First-principles data

[r2SCAN] silver (Ag) in Fm-3m, #225, impurity-diffusion jump of one iridium atom into a neighboring silver vacancy, migration path of 2.9 Å, initial-to-final site vector (0, 0.5, 0.5) in crystal coordinates (remark: not checked against measurements): energy barrier = 1.30 eV
[PBEsol] Nb in Im-3m, jump of one solute Si atom into a neighboring Nb vacancy, 2.86 Å jump with fractional vector 0.5, 0.5, 0.5 (remark: not checked against measurements): energy barrier = 0.76 eV
[r2SCAN] Os2Al3 in I4/mmm, jump of one host Al atom into a neighboring Al vacancy, 2.68 Å jump with fractional vector -0.5, -0.5, 0.11, from the 4e Al site to an equivalent one (remark: not checked against measurements): energy barrier = 0.99 eV
[PBEsol] niobium disilicide (NbSi2) in P6222, #180, single Si self-diffusion hop by the vacancy mechanism, migration path of 2.64 Å, initial-to-final site vector (0.32, 0.63, 0) in crystal coordinates (remark: not checked against measurements): energy barrier = 0.67 eV
[PBEsol] rhodium silicide (RhSi) in Pnma, #62, single Si self-diffusion hop by the vacancy mechanism, migration path of 3.09 Å, initial-to-final site vector (0, -1, 0) in crystal coordinates (remark: not checked against measurements; the jump passes through an intermediate minimum): energy barrier = 0.95 eV
[r2SCAN] Ni2Al3 in P-3m1, #164, single Al self-diffusion hop by the vacancy mechanism, 2.88 Å hop of Al from Wyckoff position 1a to Wyckoff position 2d, jump vector (0.33, 0.67, -0.35) in fractional coordinates (remark: not checked against measurements): energy barrier = 0.97 eV, energy barrier of the reverse jump = 1.04 eV
[r2SCAN] Re2Al in I4/mmm, #139, single Re self-diffusion hop by the vacancy mechanism, migration path of 2.62 Å, initial-to-final site vector (-0.5, 0.5, -0.16) in crystal coordinates (remark: not checked against measurements; not relaxed in its magnetic state): energy barrier = 2.21 eV
[RPBE] Ni5Al3 in Cmmm, #65, single Al self-diffusion hop by the vacancy mechanism, Al(2b) → Al(4j) jump, 2.78 Å, fractional vector (0, -0.28, 0.5), a < b (remark: not checked against measurements): energy barrier = 0.98 eV, energy barrier of the reverse jump = 1.37 eV
[PBEsol] ruthenium (Ru) in P63/mmc, #194, impurity-diffusion jump of one niobium atom into a neighboring ruthenium vacancy, migration path of 2.7 Å, initial-to-final site vector (1, 1, 0) in crystal coordinates (remark: not checked against measurements): energy barrier = 1.47 eV
[PBEsol] trimolybdenum silicide (Mo3Si) in Pm-3n, #223, single Si self-diffusion hop by the vacancy mechanism, migration path of 4.23 Å, initial-to-final site vector (0.5, 0.5, 0.5) in crystal coordinates (remark: not checked against measurements): energy barrier = 7.20 eV
[r2SCAN] Pt2Al3 in P-3m1, #164, single Pt self-diffusion hop by the vacancy mechanism, migration path of 4.23 Å, initial-to-final site vector (0.33, 0.67, 0.67) in crystal coordinates (remark: not checked against measurements; the jump passes through an intermediate minimum): energy barrier = 2.65 eV
[PBEsol] calcium disilicide (CaSi2) in R-3m, #166, single Si self-diffusion hop by the vacancy mechanism, Si(6c) → Si(6c) jump between equivalent sites, d = 2.38 Å, fractional displacement (-0.33, 0.33, 0.03), site with nearest neighbor Si at 2.38 Å (remark: not checked against measurements): energy barrier = 0.08 eV
[r2SCAN] Al2La in Fd-3m, #227, single Al self-diffusion hop by the vacancy mechanism, migration path of 2.88 Å, initial-to-final site vector (0, 0.25, 0.25) in crystal coordinates (remark: not checked against measurements): energy barrier = 0.93 eV
[PBEsol] CuAl in C2/m, #12, single Al self-diffusion hop by the vacancy mechanism, migration path of length 2.85 Å and fractional vector [0.19, -0.5, 0.08] within one Al sublattice, Wyckoff position 4i, closest neighbor Cu at 2.43 Å, unit cell angle β of 125° (remark: not checked against measurements): energy barrier = 0.46 eV
[RPBE] hafnium monosilicide (HfSi) in Pnma, #62, single Si self-diffusion hop by the vacancy mechanism, migration path of 3.77 Å, initial-to-final site vector (0, 1, 0) in crystal coordinates (remark: not checked against measurements): energy barrier = 4.55 eV
[RPBE] niobium trialuminide (Al3Nb) in I4/mmm, #139, single Al self-diffusion hop by the vacancy mechanism, Al(4d) → equivalent Al(4d) in the Al3Ti-type (D0_22) structure, d = 2.71 Å, jump vector (-0.5, 0.5, 0) in units of a, b, c (remark: not checked against measurements): energy barrier = 0.48 eV
[PBEsol] titanium monosilicide (TiSi) in Pnma, #62, single Si self-diffusion hop by the vacancy mechanism, migration path of 2.39 Å, initial-to-final site vector (-0.09, 0.5, 0.29) in crystal coordinates (remark: not checked against measurements): energy barrier = 0.68 eV
[PBEsol] pentatungsten trisilicide (W5Si3) in I4/mcm, #140, single W self-diffusion hop by the vacancy mechanism, W(16k) → equivalent W site, jump distance 2.73 Å, fractional displacement (-0.2, 0.2, 0) (remark: not checked against measurements): energy barrier = 2.97 eV
[RPBE] aluminum (Al) in Fm-3m, #225, impurity-diffusion jump of one ruthenium atom into a neighboring aluminum vacancy, migration path of 2.83 Å, initial-to-final site vector (0, 0.5, 0.5) in crystal coordinates (remark: not checked against measurements): energy barrier = 1.60 eV
[r2SCAN] lithium aluminide (LiAl) in Fd-3m, #227, single Al self-diffusion hop by the vacancy mechanism, migration path of 2.75 Å, initial-to-final site vector (-0.25, 0.25, 0.25) in crystal coordinates (remark: not checked against measurements): energy barrier = 1.01 eV
[RPBE] cobalt disilicide (CoSi2) in Fm-3m, #225, single Si self-diffusion hop by the vacancy mechanism, migration path of 2.66 Å, initial-to-final site vector (0, 0, 0.5) in crystal coordinates (remark: not checked against measurements; may depend on the cell's size): energy barrier = 1.60 eV
[RPBE] vanadium trialuminide (Al3V) in I4/mmm, #139, single Al self-diffusion hop by the vacancy mechanism, Al(4d) → equivalent Al(4d) in the Al3Ti-type (D0_22) structure, d = 2.65 Å, jump vector (-0.5, 0.5, 0) in units of a, b, c (remark: not checked against measurements): energy barrier = 0.43 eV
[PBEsol] Al6Re in Cmcm, #63, single Al self-diffusion hop by the vacancy mechanism, 2.69 Å hop between equivalent Al(8f) sites, fractional vector (0, 0, 0.3) (remark: not checked against measurements): energy barrier = 0.42 eV
[RPBE] Ta in Im-3m, jump of one solute Sn atom into a neighboring Ta vacancy, 2.86 Å jump with fractional vector 0.5, 0.5, 0.5 (remark: not checked against measurements): energy barrier = 0.60 eV